## aqueous GeH2(SiH3)-SiH3 + F⁻ reaction (Ge–Si cleavage, SiGe cluster model), reactants plus 2 explicit H2O, etchant conc. 1 M, direct non-adduct route
ωB97M-V/SMD//B3LYP-D4 results
remark: this method missed its lab check; ωB97M-V's barriers for Ge and SiGe are far above those from measured etch rates
ΔG‡ at 25 °C (maximum rise in G from the reactants or any prior minimum): 152.9 kJ/mol
log10 of the reaction rate per bond in 1/s from the Eyring equation at 25 °C with 1 M etchant: -14.0
log10 k_Eyring (second order, per bond, k in L mol⁻¹ s⁻¹, dilute limit, 25 °C): -14.0

## a-In-Zn-O (cation ratio In:Zn = 5:1), O atom (bonded to 3 In and 1 Zn; 3.91 Å from the defect) at an O vacancy holding one H (charge +1; as H on metal; the missing O was bonded to 4 In; nearest metals In at 2.0 Å, In at 2.4 Å, In at 2.4 Å, In at 2.9 Å and In at 3.4 Å)
r²SCAN results
remark: such values missed their lab check; a learned potential made the glass
¹⁷O quadrupolar coupling constant C_Q: 2.39 MHz
ηQ: 0.47